First-principles data

1. RbAg7B24O40 (P1): r2SCANh calculated band gap in the presence of spin-orbit coupling 3.74 eV, mass per unit volume 4.28 g/cc, decomposition energy (negative if stable) 20 meV/atom
2. thallium yttrium tantalum nitride TlY$_{7}$Ta$_{24}$N$_{48}$ (Cm): r2SCANh calculated band gap in the presence of spin-orbit coupling 1.46 eV, mass per unit volume 10.70 g/cc, decomposition energy (negative if stable) 96 meV/atom